Computed values

Q: What does HISS give for tungsten on the gallium site near the interface of a-SiO2 on a-InGaZnO4 (d_int = 6.1 Å (in a-InGaZnO4, from interface #1)) (remark: one site in one model; shallow levels aren't counted; includes a wider rearrangement of the stack)?
A: The stable charge with the Fermi level at the VBM of amorphous InGaZnO4 is 3 e and the stable charge with the Fermi level at the CBM of amorphous InGaZnO4 is 2 e.

Q: What does r2SCAN give for interstitial O near the interface of amorphous Al2O3 on amorphous InGaZnO4 (1.5 Å into the amorphous InGaZnO4 from interface 1, bonded to 1 O at charge +2, bonded to 1 Al + 1 Ga at charge -2) (remark: one site in one model; shallow levels aren't counted; includes a wider rearrangement of the stack; the defect moves or rebonds away from this site; its depth differs with its charge)?
A: The stable charge with the Fermi level at the VBM of amorphous InGaZnO4 is 2 e and the stable charge with the Fermi level at the CBM of amorphous InGaZnO4 is -2 e.